First-principles data

Q: What does HSE give for an added N atom (bonded to 1 O at 1.54 Å, 1 Al at 1.89 Å, 1 Ga at 2.04 Å and 1 In at 2.25 Å; 0.1 Å into the amorphous In3GaZn2O8 from the interface) at an O vacancy with added N (charge +1; 0.1 Å into the amorphous In3GaZn2O8 from the interface) in a stack of Al$_{2}$O$_{3}$ on In$_{3}$GaZn$_{2}$O$_{8}$ (both amorphous) (remark: one small model of the interface)?
A: The ground-state N partial charge from intrinsic atomic orbitals is -0.59 e.